We ran r2SCAN meta-GGA on the (010) surface of Y2S3 (Pnma) (5.7 Å film) and found that its electron affinity is 3.68 eV.

When a 2D sheet of CdAt2 (P-3m1) (layer number N = 1) is calculated with TPSS, the theoretical band gap is 2.11 eV.

We ran MACE-MPA-0 (machine-learned potential) on 3R-silver indium oxide(10-10) (film thickness 5.7 Å) and found that its surface energy is 0.95 J/m2.

When Zn2Ni2Ge(10-10) (P-3m1) (film thickness 10.2 Å) is calculated with HSE06 hybrid DFT, the work function is 4.25 eV.

We ran r2SCAN meta-GGA on FeRuSi(100) (Cmcm) (film thickness 5.7 Å) (remark: doubtful: it includes the strain energy of another functional's geometry) and found that its surface energy is 2.35 J/m2.

We ran r2SCAN meta-GGA on NiCo4Fe5(110) (P4/m) (film thickness 8.8 Å) and found that its density of states within about 0.2 eV of the Fermi level is 0.595 states/eV per atom, its spin polarisation near the Fermi level is -50.69 % and its largest spin moment on one atom is 3.294 μB.

We ran DFT-LDA on SrCaY4O8 (F-43m) and found that its energy of mixing from SrY2O4 and CaY2O4 in the Fd-3m structure is 2.358 meV/atom.

We ran r2SCAN meta-GGA on Ta4Os3Ru (C2) and found that its density is 18.03 g/cm³, its mean distance to the nearest neighbour is 2.695 Å, its lattice constant a is 5.431 Å, its lattice constant b is 9.221 Å, its lattice constant c is 5.435 Å and its β of the conventional cell is 109.2 °.

We ran r2SCAN meta-GGA on Ta3Al (Cmcm) and found that its volume is 17.3 Å³/atom.

When Zn7S2Te5 (R3m) is calculated with r2SCAN meta-GGA, the energy of formation is -0.62 eV/atom.

We ran r2SCAN+SOC on RhZrMg(010) (Pnma) (film thickness 9.4 Å) and found that its theoretical band gap is 0.00 eV.

We ran PBEsol+DMFT on Ir4Ru5 (I4/mmm) and found that its largest lasting moment of a d shell in the paramagnet is 0.113 μB, its largest instantaneous moment of a d shell is 1.573 μB and its mass enhancement of the quasiparticles is 1.120.

When a neutral Cu interstitial in Ba4Bi2O (P21/m) (28-atom cell, from the pure elements) is calculated with DFT (PBEsol) (remark: doubtful), the defect formation energy is 1.22 eV.

We ran HSE06 hybrid DFT on a (101) film of Mg5PdAg4 (about 13 Å thick ({510} on the underlying cubic axes), with Li for the outermost Ag) and found that its theoretical band gap is 0.00 eV.

We ran r2SCAN meta-GGA on Al6GaSb7 (R3m) and found that its lattice constant a is 4.365 Å and its lattice constant c is 74.80 Å.

We ran HSE06 hybrid DFT on a 2D sheet of In8S11Br (remark: doubtful) and found that its work function is 4.07 eV.

We ran HSEsol on V3Te (Pm-3n) and found that its theoretical band gap is 0.00 eV.

When Ta3B2 (P4/mbm) is calculated with BEEF-vdW, the density of states within about 0.4 eV of the Fermi level is 0.295 states/eV per atom.

When Cl(I) in PbBrI (R-3m) (substituted fraction x = 1/8) is calculated with mTASK, the theoretical widest gap near the Fermi level is 3.957 eV and the theoretical gap between filled and empty levels is 3.957 eV.

We ran DFT (PBEsol) on SnAg2La (P63/mmc) and found that its bulk modulus is 79 GPa.

When Fe(Co) in Al3CoRu2 (I4/mmm) (Fe doping level: 25%) is calculated with r2SCAN meta-GGA (remark: doubtful), the density of states within about 0.4 eV of the Fermi level is 0.472 states/eV per atom.

When Cu2Pt7 (P-31m) is calculated with HSE06 hybrid DFT, the theoretical band gap is 0.00 eV.

When Cd2Cs2SPo2(010) (C2/m) (film thickness 11.8 Å) is calculated with HISS, the theoretical smallest direct gap is 2.336 eV.

We ran AM05 on RhLiSe2(10-10) (P-3m1) (film thickness 6.5 Å) and found that its ionization energy is 5.22 eV.

When W2La3N6 (I4/mmm) is calculated with HSE06 hybrid DFT, the density of states within about 0.4 eV of the Fermi level is 0.269 states/eV per atom.

When Sn2CaS3(110) (I4/mmm) (film thickness 8.6 Å) is calculated with r2SCAN+SOC, the electron affinity is 3.18 eV.

We ran HSE06 hybrid DFT on Al4Co2Ru3Ta (Amm2) and found that its net moment is 0.08 μB/atom.

We ran DFT (PBEsol) on the (110) surface of Sc3AuAl2 (P4/mmm) (4.8 Å film) and found that its work function is 3.47 eV.

We ran r2SCAN meta-GGA on Na(Ge) in A15 V3Ge (substituted fraction x = 1/8) and found that its lattice constant a is 4.762 Å, its mean distance from the doped site to its 12 nearest neighbours is 2.770 Å and its change in volume per atom is 1.661 %.

When Pd4Mn(110) (I4/m) (film thickness 12.9 Å) is calculated with N12 (remark: not the ground state), the net moment is 0.97 μB/atom.

When neutral Vac(Si) (next to 1 Ge and 3 Si) in ordered Si0.5Ge0.25Sn0.25 (Ama2) (cell size N_atoms = 32) is calculated with HSE06 hybrid DFT, the theoretical gap between filled and empty levels is 0.000 eV.

When SnInCu2Pd2(100) (I4mm) (film thickness 5.6 Å) is calculated with BEEF-vdW, the density of states within about 0.2 eV of the Fermi level is 0.378 states/eV per atom.